DFT results

crystal & symmetry & functional & result \\
\hline
Ge$_{4}$Te$_{3}$I$_{2}$ & Cm, monoclinic & DFT-HSE06 & computed direct band gap 1.28 eV \\
AlSi$_{7}$O$_{5}$N$_{7}$ & P1, triclinic & DFT-HSE06 & computed direct band gap 6.15 eV \\
LiGaTeS & Pna2$_{1}$, orthorhombic & DFT-HSE06 & computed direct band gap 3.03 eV; computed band gap including spin-orbit coupling 2.91 eV \\
N$_{2}$BrCl & Pmma, orthorhombic & r2SCAN+D4 & computed direct band gap 2.02 eV \\